Within PBEsol, the band of the rock of CH3 bonded to Si (the 3rd highest in wavenumber of 3 such; 2 modes per cell) at the reacting site after the step N-H* + SiMe3(NMe2) → N-SiMe3* + HNMe2 on Si(100)-(2×1) with coadsorbed NH₂ and H (one pair per dimer, all NH₂ along one edge of the dimer row) (lateral cell size 1.2 nm²) (remark: not checked against measurements; the product may have lower forms; rough, from few k-points) is found to have an IR band intensity per simulation cell (sum over both field directions parallel to the surface) of 19 km/mol.